* formation of cyclo[C(CHC)CHCHCHCH]* and H* from cyclo[C(CHCH)CHCHCHCH]* on the Mo(110) facet: rev-vdW-DF2 carbon-hydrogen distance in the activated complex (bond being broken) 1.72 Å, modulus of the imaginary harmonic frequency of the transition structure on a rigid slab 881 1/cm, net Bader charge of the adsorbate at the transition state -1.75 e, ZPE(TS) − ZPE(reactant state) -0.11 eV
* CHNH₂(a) → CNH₂(a) + H(a) on the Ni(111) facet: rev-vdW-DF2 carbon-hydrogen distance in the activated complex (bond being broken) 1.54 Å, modulus of the imaginary harmonic frequency of the transition structure on a rigid slab 681 1/cm, net Bader charge of the adsorbate at the transition state -0.19 e, ZPE(TS) − ZPE(reactant state) -0.16 eV
* reaction Rh(acac)3* → Rh(CH3C(O)CHC(CH2)O)(acac)2* + H* on Rh(111) precovered with 3.8 NH per nm², 1.57 nm² cell, acac: acetylacetonate: rev-vdW-DF2 carbon-hydrogen distance in the activated complex (bond being broken) 1.39 Å, modulus of the imaginary harmonic frequency of the transition structure on a rigid slab 642 1/cm, net Bader charge of the adsorbate at the transition state -0.62 e, ZPE(TS) − ZPE(reactant state) -0.15 eV
* CH₂CCHCH(a) → CHCHCCH(a) + H(a) on the Ru(101̄5) facet: rev-vdW-DF2 carbon-hydrogen distance in the activated complex (bond being broken) 1.67 Å, modulus of the imaginary harmonic frequency of the transition structure on a rigid slab 682 1/cm, net Bader charge of the adsorbate at the transition state -0.95 e, ZPE(TS) − ZPE(reactant state) -0.16 eV
* formation of cyclo[CCCCHCHCH]* and H* from cyclo[CCCHCHCHCH]* on the Ir(211) facet: rev-vdW-DF2 carbon-hydrogen distance in the activated complex (bond being broken) 1.52 Å, modulus of the imaginary harmonic frequency of the transition structure on a rigid slab 894 1/cm, net Bader charge of the adsorbate at the transition state -0.43 e, ZPE(TS) − ZPE(reactant state) -0.19 eV
* reaction CH₃CH(CH₃)CH₃(a) → CH₃CH(CH₂)CH₃(a) + H(a) on Al-terminated γ-TiAl(110): rev-vdW-DF2 carbon-hydrogen distance in the activated complex (bond being broken) 1.55 Å, modulus of the imaginary harmonic frequency of the transition structure on a rigid slab 1346 1/cm, net Bader charge of the adsorbate at the transition state -0.76 e, ZPE(TS) − ZPE(reactant state) -0.18 eV
* surface reaction HCN_ads → CN_ads + H_ads on Ti₅Si₃(0001), Si/Ti termination: rev-vdW-DF2 (remark: the program warned about an electronic state) carbon-hydrogen distance in the activated complex (bond being broken) 1.51 Å, modulus of the imaginary harmonic frequency of the transition structure on a rigid slab 943 1/cm, ZPE(TS) − ZPE(reactant state) -0.18 eV
* cyclo[C(CCH₃)CCHCHCH]* → cyclo[C(CCH₂)CCHCHCH]* + H* on the Si-terminated (111) surface of NiSi₂: rev-vdW-DF2 carbon-hydrogen distance in the activated complex (bond being broken) 1.44 Å, modulus of the imaginary harmonic frequency of the transition structure on a rigid slab 1080 1/cm, net Bader charge of the adsorbate at the transition state -1.91 e, ZPE(TS) − ZPE(reactant state) -0.16 eV
* the reaction CH3CH2CHC* → CH3CHCHC* + H* on Ni/Si-terminated NiSi(010) (axes b < a < c): rev-vdW-DF2 carbon-hydrogen distance in the activated complex (bond being broken) 1.66 Å, modulus of the imaginary harmonic frequency of the transition structure on a rigid slab 708 1/cm, net Bader charge of the adsorbate at the transition state -1.77 e, ZPE(TS) − ZPE(reactant state) -0.17 eV
* CCHCHO* + O* → CCHCO* + OH* step on the (0001) surface of Co: rev-vdW-DF2 carbon-hydrogen distance in the activated complex (bond being broken) 1.46 Å, TS H···O distance (bond formation) 1.30 Å, modulus of the imaginary harmonic frequency of the transition structure on a rigid slab 1589 1/cm, net Bader charge of the adsorbate at the transition state -1.78 e, ZPE(TS) − ZPE(reactant state) -0.17 eV
* the reaction CH2NH* → CHNH* + H* on Al-terminated Al3Ta(110): rev-vdW-DF2 carbon-hydrogen distance in the activated complex (bond being broken) 1.49 Å, modulus of the imaginary harmonic frequency of the transition structure on a rigid slab 355 1/cm, net Bader charge of the adsorbate at the transition state -1.45 e, ZPE(TS) − ZPE(reactant state) -0.17 eV
* reaction Mo(N(CH3)2)* → Mo(CH3NCH2)* + H* on Si-terminated tetragonal MoSi2(112): rev-vdW-DF2 (remark: the barrier may be too low, as DFT didn't follow the whole path) carbon-hydrogen distance in the activated complex (bond being broken) 1.61 Å, modulus of the imaginary harmonic frequency of the transition structure on a rigid slab 915 1/cm, net Bader charge of the adsorbate at the transition state -0.43 e, ZPE(TS) − ZPE(reactant state) -0.15 eV